Simulation summary

α-quartz silicon dioxide, vanadium-on-Si substitution, charge state +1
functional: r2SCAN meta-GGA
remark: such values missed their lab check
initial-state chemical shift of the O 1s binding energy with respect to the defect-free host, averaged over 4 atoms located 1.7 Å from the center of the defect: 2.25 eV
initial-state chemical shift of the O 1s binding energy with respect to the defect-free host, averaged over 2 atoms located 3.5 Å from the center of the defect: 0.97 eV
initial-state O 1s core-level binding energy shift relative to the pristine crystal, averaged over 2 atoms at 3.6 Å from the defect center (lower value of 2 inequivalent site types at that distance): 0.74 eV
initial-state O 1s core-level binding energy shift relative to the pristine crystal, averaged over 2 atoms at 3.6 Å from the defect center (higher value of 2 inequivalent site types at that distance): 0.92 eV
defect-induced change in the 1s binding energy of one oxygen atom 4.0 Å from the center of the defect (initial-state model, relative to the perfect crystal): 0.92 eV

H + Ar system (two neutral atoms in free space), stationary Ar atom bombarded by H at the stated lab energy, classical treatment, repulsive wall only, lowest state found
functional: scalar-relativistic r²SCAN
remark: not checked against measurements
nuclear stopping power per unit atomic number density at 103 eV: 3.92 eV Å²
nuclear stopping power per unit atomic number density at 308 eV: 4.82 eV Å²
nuclear stopping power per unit atomic number density at 1025 eV: 4.45 eV Å²
nuclear stopping power per unit atomic number density at 3076 eV: 3.45 eV Å²

cleavage of the AlCl₂–CF₃ bond in gas-phase Al(CF₃)Cl₂
functional: B2GP-PLYP-D3(BJ)//ωB97X-D3(BJ)
remark: not checked against measurements
bond cleavage energy at 0 K: 3.19 eV

gas-phase reaction BH2(OEt) → BH2(OH) + C2H4
functional: r²SCAN-D4//PBE0-D3(BJ)
remark: not checked against measurements
enthalpy of activation at 298 K (one step): 240.1 kJ mol⁻¹

parallel bilayer of ZrS2 on H-MoTe2 sliding from AbA BcA to AbA CaB stacking, stacking order: bottom → top, anions: uppercase, in-plane lattices: strained to match
functional: r²SCAN+rVV10
remark: not checked against measurements
in-plane lattice parameter a: 3.602 Å
biaxial strain of the H-MoTe2 layer: 1.87 %
biaxial strain ε applied to the ZrS₂ layer: -2.03 %

gaseous Fe(dmbd)(CO)2⁺, doublet, cation of: dicarbonyl(2,3-dimethylbutadiene)iron
functional: r²SCAN-D4//ωB97X-D3(BJ)
remark: a ground state's spin is unsure
electronic spin-state splitting E_quartet − E_doublet: 0.60 eV

an O vacancy in amorphous InGaZnO4 of low density (4.75 g/cm³), mean over sites
functional: HSE06 (relaxed in HSE06) + transition-state theory with r²SCAN prefactors
remark: a learned potential made the glass; not checked against measurements
base-10 logarithm of the transition-state-theory rate (per second) for the lowest-barrier vacancy hop, q = +2, 100 °C: 3.4
base-10 logarithm of the transition-state-theory rate (per second) for the lowest-barrier vacancy hop, q = +2, 250 °C: 6.1
base-10 logarithm of the transition-state-theory rate (per second) for the lowest-barrier vacancy hop, q = +2, 400 °C: 7.7

amorphous mixed oxide of indium, gallium and zinc in the atomic proportions 2:3:1, O atom (bonded to 1 In and 2 Ga; 2.80 Å from the defect) at an O vacancy (charge 0; the missing O was bonded to 1 In and 2 Ga; nearest metals Ga at 1.5 Å, Ga at 1.5 Å, In at 2.3 Å, Ga at 2.7 Å and Ga at 3.5 Å)
functional: LAK on r²SCAN geometries
remark: such values missed their lab check; a learned potential made the glass
C_Q(¹⁷O): 4.51 MHz

CH₂C(O)CHC(CH₂)O* → CH₂C(O)CHC(CH)O* + H* on Ru(0001) precovered with 3.9 O/nm², lateral cell area: 1.02 nm²
functional: RPBE//rev-vdW-DF2
remark: not checked against measurements
surface reaction energy ΔE, each adsorbate in its own cell: 1.15 eV

gas-phase reaction B(OEt)3 + H2S → B(OEt)2(SH) + EtOH
functional: CCSD(T)//PBE0-D3(BJ)
remark: not checked against measurements
reaction enthalpy at 298 K: 71.6 kJ mol⁻¹

loss of neutral CO from FeI₂(CO)₃⁻ to form FeI₂(CO)₂⁻ in the gas phase
functional: ωB97M-V//ωB97X-D3(BJ)
remark: not checked against measurements
dissociation energy (T = 0 K): 0.50 eV

wurtzite Al₀.₇₅Sc₀.₂₅N with 8.33% B on the cation sublattice, biaxially strained (-1%) (0001) film, single Al₃₂Sc₁₂B₄N₄₈ SQS, coherent polarization reversal through the layered hexagonal phase
functional: r2SCAN meta-GGA
remark: not checked against measurements
barrier height for polarization switching: 265.6 meV per formula unit
relative energy of the reversed state (initial state = 0, dopants not redistributed): 11.4 meV per formula unit